crystal  symmetry  functional  volume [Å³/atom]
CaZn2WAs4  I-42m  vdW-DF2  28.4